First-principles data

Formula & Symmetry & Theory & Remark & Result \\
\hline
Sr$_{3}$Ga$_{3}$N$_{5}$ & P$\bar{1}$ & r2SCAN & - & electronic permittivity by r2SCAN 5.64 \\
Mn$_{3}$Ni & P$\bar{4}$m2 & r2SCAN & the magnetic order is undecided & largest atomic moment 3.64 μB; magnetisation 0.00 T; size of the spin polarisation at Fermi level 0.00 %; lead of parallel spins over the best other order -218 meV per magnetic atom \\
In2Ga4O9 & P-3c1 & r2SCAN & - & volume 11 Å³ per atom \\
Cu$_{2}$Sn & P6$_{3}$/mmc & r2SCAN & - & volume 16 Å³ per atom \\
Ba$_{8}$Sr$_{23}$TiO$_{32}$ & Pmmm & PBE0 & the magnetic order is undecided & largest atomic moment 1.36 μB; magnetisation 0.02 T \\
CsNdS$_{2}$ & R$\bar{3}$m & r2SCAN+rVV10 & - & shear modulus 26 GPa; Young's modulus 65 GPa \\
KGe$_{2}$N$_{3}$ & Cmc2$_{1}$ & HSE06+D3 & - & computed band gap 3.6 eV \\
Ho$_{12}$Si$_{5}$S$_{28}$ & P1 & a calculation of effective masses (r2SCAN on HSE06's structure, without spin-orbit coupling) & - & distance from the electrons' edge to the other spin's 0.00 eV; electrons' distance to the next band at their edge 0.47 eV; holes' least distance to the next band, among the states near their edge 0.03 eV; hole mass in the lightest direction 1.35 mₑ; hole mass in the heaviest direction 41.99 mₑ; distance from the holes' edge to the other spin's 0.00 eV \\